First-principles data

HCHO* → CH2* + O* step on the (0001) facet of Ru precovered with 0.6 p-cymene per nm², 1.59 nm² cell, cymene: p-cymene | harmonic transition-state theory on r2SCAN+rVV10//rev-vdW-DF2 (remark: the same calculation in rev-vdW-DF2 missed its lab check on clean surfaces' barriers) | log10(k_1/s⁻¹), forward step, T = 200 °C: 3.2 | log10(k_1/s⁻¹), forward step, T = 300 °C: 5.0 | log10(k_1/s⁻¹), forward step, T = 400 °C: 6.3 | common logarithm of the rate constant of the back reaction in s⁻¹ per site, at 300 °C and unit coverages: -7.1
SiH3CH3(ads) → CH3(ads) + SiH3(ads) on the Si-terminated (111) surface of CoSi2 at a CO precoverage of 3.6 nm⁻², surface cell area 1.12 nm² | harmonic transition-state theory on rev-vdW-DF2 (remark: this method missed its lab check on clean surfaces' barriers) | log10(k_1/s⁻¹), forward step, T = 200 °C: -6.3 | log10(k_1/s⁻¹), forward step, T = 300 °C: -3.2 | log10(k_1/s⁻¹), forward step, T = 400 °C: -1.1 | common logarithm of the rate constant of the back reaction in s⁻¹ per site, at 300 °C and unit coverages: -5.9 | log₁₀ of the reaction probability per gas-surface collision at 300 °C, without blocking by the layer: -15.5
the reaction Ni(CH2CHCH2)(Cp)* → Ni(Cp)* + CH2CHCH2* on Ni/Si-terminated NiSi(010) (axes b < a < c) | harmonic transition-state theory on optB88-vdW//rev-vdW-DF2 (remark: the same calculation in rev-vdW-DF2 missed its lab check on barriers) | log10(k_1/s⁻¹), forward step, T = 200 °C: 12.4 | log10(k_1/s⁻¹), forward step, T = 300 °C: 12.4 | log10(k_1/s⁻¹), forward step, T = 400 °C: 12.4 | common logarithm of the rate constant of the back reaction in s⁻¹ per site, at 300 °C and unit coverages: 0.3 | log10 of the reactive sticking coefficient at 300 °C: 0.0
the reaction CH3CH(CH3)OH* → CH3CH(CH2)OH* + H* on Mo(110) precovered with 3.6 PF3 per nm², 1.12 nm² cell | harmonic transition-state theory on r2SCAN+rVV10//rev-vdW-DF2 (remark: the same calculation in rev-vdW-DF2 missed its lab check on clean surfaces' barriers; may be too fast, as any rise to the separated fragments isn't counted) | log10(k_1/s⁻¹), forward step, T = 200 °C: 7.9 | log10(k_1/s⁻¹), forward step, T = 300 °C: 8.6 | log10(k_1/s⁻¹), forward step, T = 400 °C: 9.2